Simulation summary

At the CCSD(T)//ωB97X-D3(BJ) level, the gas-phase dissociative ionization e⁻ + S(OH)(OEt) → S(OEt) + OH⁺ + 2 e⁻ (remark: not checked against measurements) shows a reaction threshold energy from thermochemistry at 0 K of 16.03 eV.

At the PBE0-D3(BJ)//ωB97X-D3(BJ) level, the dissociative (e,2e) reaction of gas-phase VBr yielding V⁺ and atomic Br (remark: not checked against measurements; includes a large, rough spin-orbit shift) shows a reaction threshold energy from thermochemistry at 0 K of 10.46 eV.

At the PBE0-D3(BJ)//ωB97X-D3(BJ) level, the reaction InCl2(PH3)(g) + e⁻ → InCl2(g) + PH3⁺(g) + 2e⁻ (remark: not checked against measurements) shows a reaction threshold energy from thermochemistry at 0 K of 10.20 eV.

At the ωB97M-V//ωB97X-D3(BJ) level, the InH2 + I⁺ + 2e⁻ channel in the electron ionization of gas-phase InH2I (remark: not checked against measurements) shows a reaction threshold energy from thermochemistry at 0 K of 13.32 eV.

According to B2GP-PLYP-D3(BJ)//ωB97X-D3(BJ), the gas-phase dissociative electron attachment e⁻ + GeHMe3 → GeMe3⁻ + H (remark: not checked against measurements) has a reaction threshold energy from thermochemistry at 0 K of 2.41 eV.

According to B2GP-PLYP-D3(BJ)//ωB97X-D3(BJ), the gas-phase dissociative ionization e⁻ + TaCl2Br3 → TaCl2Br2 + Br⁺ + 2 e⁻ (remark: not checked against measurements) has a reaction threshold energy from thermochemistry at 0 K of 14.74 eV.

According to B2GP-PLYP-D3(BJ)//ωB97X-D3(BJ), the dissociative (e,2e) ionization of gas-phase Y(SH) to Y⁺ and neutral SH (remark: not checked against measurements; a ground state's spin is unsure) has a reaction threshold energy from thermochemistry at 0 K of 10.10 eV.

At the PBE0-D3(BJ)//ωB97X-D3(BJ) level, the gas-phase DEA channel TeH(CH=CH2) + e⁻ → TeH⁻ + C2H3 (remark: not checked against measurements) shows a reaction threshold energy from thermochemistry at 0 K of 0.59 eV.

At the CCSD(T)//ωB97X-D3(BJ) level, the Ru(OH) + Cl⁺ + 2e⁻ channel in the electron ionization of gas-phase RuCl(OH) (remark: not checked against measurements) shows a reaction threshold energy from thermochemistry at 0 K of 17.21 eV.

At the r2SCAN-D4//ωB97X-D3(BJ) level, the gas-phase dissociative electron attachment e⁻ + HfMeF2 → HfF2 + CH3⁻ (remark: not checked against measurements; the spin-orbit correction may lower a closed shell slightly too much) shows a reaction threshold energy from thermochemistry at 0 K of 3.23 eV.

At the B2GP-PLYP-D3(BJ)//ωB97X-D3(BJ) level, the SiCl2I + Br⁺ + 2e⁻ channel in the electron ionization of gas-phase SiCl2BrI (remark: not checked against measurements) shows a reaction threshold energy from thermochemistry at 0 K of 15.42 eV.

At the r2SCAN-D4//ωB97X-D3(BJ) level, the gas-phase dissociative ionization e⁻ + NiF(acac) → NiF⁺ + acac + 2 e⁻ (acac: acetylacetonato) (remark: not checked against measurements) shows a reaction threshold energy from thermochemistry at 0 K of 13.69 eV.

At the r2SCAN-D4//ωB97X-D3(BJ) level, the gas-phase ion-pair formation e⁻ + BMe2(NHMe) → BMe(NHMe)⁺ + CH3⁻ + e⁻ (remark: not checked against measurements) shows a reaction threshold energy from thermochemistry at 0 K of 10.17 eV.

According to r2SCAN-D4//ωB97X-D3(BJ), the gas-phase ion-pair formation e⁻ + GaCl3(NHMe2) → GaCl2(NHMe2)⁺ + Cl⁻ + e⁻ (remark: not checked against measurements) has a reaction threshold energy from thermochemistry at 0 K of 7.37 eV.

According to ωB97M-V//ωB97X-D3(BJ), the dissociative (e,2e) reaction of gas-phase InF yielding In⁺ and atomic F (remark: not checked against measurements) has a reaction threshold energy from thermochemistry at 0 K of 11.11 eV.

According to B2GP-PLYP-D3(BJ)//ωB97X-D3(BJ), the gas-phase dissociative ionization e⁻ + RuCpH(CO)2 → RuCpH(CO) + CO⁺ + 2 e⁻ (remark: not checked against measurements) has a reaction threshold energy from thermochemistry at 0 K of 16.70 eV.

At the r2SCAN-D4//ωB97X-D3(BJ) level, the gas-phase dissociative ionization e⁻ + SiH(OEt)2 → SiH(OEt) + OEt⁺ (rearranged) + 2 e⁻ (remark: not checked against measurements) shows a reaction threshold energy from thermochemistry at 0 K of 9.83 eV.

According to r2SCAN-D4//ωB97X-D3(BJ), the gas-phase electron-impact dissociative ionization e + InCl3(OH2) → InCl2(OH2)⁺ + Cl + 2e (remark: not checked against measurements) has a reaction threshold energy from thermochemistry at 0 K of 11.15 eV.

At the ωB97M-V//ωB97X-D3(BJ) level, dissociative electron attachment to gas-phase W(NH2)3 forming NH2⁻ and W(NH2)2 (remark: not checked against measurements; a ground state's spin is unsure) shows a reaction threshold energy from thermochemistry at 0 K of 3.51 eV.

According to CCSD(T)//ωB97X-D3(BJ), the gas-phase electron-impact dissociative ionization e + AsH(SiH3) → AsH⁺ + SiH3 + 2e (remark: not checked against measurements) has a reaction threshold energy from thermochemistry at 0 K of 12.06 eV.

According to ωB97M-V//ωB97X-D3(BJ), the gas-phase ion-pair formation e⁻ + In(O2CH)2 → In(O2CH)⁺ + O2CH⁻ + e⁻ (remark: not checked against measurements) has a reaction threshold energy from thermochemistry at 0 K of 7.83 eV.

According to PBE0-D3(BJ)//ωB97X-D3(BJ), the gas-phase dissociative electron attachment e⁻ + MoCl2(NCMe)2 → MoCl2(NCMe)⁻ + MeCN (NCMe: acetonitrile) (remark: not checked against measurements; a ground state's spin is unsure) has a reaction threshold energy from thermochemistry at 0 K of -1.02 eV.

At the B2GP-PLYP-D3(BJ)//ωB97X-D3(BJ) level, the gas-phase ion-pair formation e⁻ + SiF2(NEtMe) → SiF(NEtMe)⁺ + F⁻ + e⁻ (remark: not checked against measurements) shows a reaction threshold energy from thermochemistry at 0 K of 9.81 eV.

At the r2SCAN-D4//ωB97X-D3(BJ) level, the gas-phase dissociative ionization e⁻ + SiH2MeCl → SiH2Cl⁺ + CH3 + 2 e⁻ (remark: not checked against measurements) shows a reaction threshold energy from thermochemistry at 0 K of 11.61 eV.